[TASK] a Si vacancy near the interface of SiO2 on the polar faces of 4H-SiC (model 3), 3.2 Å into the 4H-SiC from interface 1, the Si face, (0001), of 4H-SiC against SiO2, at a site bonded to 4 C (remark: one site in one model; the same calculation in HSE06 missed its lab check): ε(-1/-2) − E_VBM, 4H-SiC = 1.56 eV, ε(-2/-3) − E_VBM, 4H-SiC = 2.45 eV